Simulation summary

Crystal & Symmetry & Case & Functional & Result & measured \\
\hline
NaLa2FeO6 & R-3 & Mn substituting for Fe, 1 in 4 & vdW-DF-cx & computed width of the largest electronic gap close to EF 0.565 eV; computed ε(lowest unoccupied) − ε(highest occupied) 0.000 eV & - \\
β-trisilicon tetranitride & - & - & HISS & computed width of the largest electronic gap close to EF 6.692 eV; computed ε(lowest unoccupied) − ε(highest occupied) 6.692 eV & Si3N4 (γ, spinel, Fd-3m): band gap = 5.05 eV \\
Cs2SnCl4Br2 & I4/mmm, No. 139 & point defect Cu_{i}×, 36-atom cell & r²SCAN & computed width of the largest electronic gap close to EF 1.732 eV; computed ε(lowest unoccupied) − ε(highest occupied) 0.000 eV & - \\
akimotoite (MgSiO3) & R-3 & As substituting for Mg, 1 in 8 & HSE06 & computed width of the largest electronic gap close to EF 4.088 eV; computed ε(lowest unoccupied) − ε(highest occupied) 0.000 eV; net magnetic moment of the simulation cell (spin only) 1 Bohr magnetons; maximum local spin moment 0.315 Bohr magnetons & undoped MgSiO3 (enstatite, Pbca): band gap = 8.8 eV (300 K, normal-incidence specular reflectance) \\